We ran BLYP on cubic MgTaIrZn [F-43m, no. 216] and found that its lowest optical phonon at the zone centre (negative if imaginary) is 106.2 cm⁻¹. We ran r2SCAN on Hf3TiRh2 [P4mm] (-2.25% biaxial strain in the (001) plane) and found that its lowest optical phonon at the zone centre (negative if imaginary) is 66.78 cm⁻¹. When hexagonal CsCuTe [P6<sub>3</sub>/mmc, no. 194] is calculated with PET-OMat-S+D3(BJ) (machine-learned potential), the lowest optical phonon at the zone centre (negative if imaginary) is 40.03 cm⁻¹, the mean lattice thermal conductivity at 300 K is 1.947 W/(m K), the lattice thermal conductivity across the c axis at 300 K is 2.250 W/(m K), the lattice thermal conductivity along the c axis at 300 K is 1.341 W/(m K) and the mean lattice thermal conductivity at 300 K with a single isotope of each element is 1.955 W/(m K). When tetragonal Zn<sub>2</sub>GaPN<sub>4</sub> [I-4, no. 82] is calculated with optPBE-vdW, the lowest optical phonon at the zone centre (negative if imaginary) is 167.4 cm⁻¹.